[r2SCAN+rVV10] R-3m Bi2Te3(0001)/I-42d AgInTe2(110): interfacial work of separation = 0.19 J m⁻², minimum interfacial distance = 3.53 Å, interfacial dipole energy = 0.02 eV